α-quartz SiO2, Al_Si center, in its lowest form at each charge / DFT-r2SCAN (remark: not checked against measurements) / defect relaxation volume in charge state -1 at E_F = E_VBM: 9.3 Å³ / relaxation volume at charge -1, Fermi level at the bottom of the conduction band: -5.6 Å³ / dΔE_f/dε for (001) in-plane biaxial strain (positive in tension), q = -1, ε_F = 0 at the VBM: -46 meV/% / lowest slope of formation energy vs. tensile strain among defect orientations, uniaxial stress along [100], charge -1, Fermi level at the valence band maximum: -27 meV/% / max. dE_f/dε over orientations (uniaxial stress ∥ [100], tensile ε > 0, q = -1, E_F = E_VBM): -3 meV/%